compound & space group & case & functional & remark & result \\
\hline
3C-SiC & F-43m, no. 216 & neutral Si vacancy (VSi), supercell of 54 atoms, under silicon-rich conditions & BLYP+D3(BJ) & doubtful: it includes the strain energy of another functional's geometry & E$_{form}$ 7.33 eV \\
AuCuSn$_{2}$(010) surface & Pnnm, no. 58 & t$_{film}$ = 7.3 Å & GGA-PBEsol & - & surface energy 0.80 J/m2 \\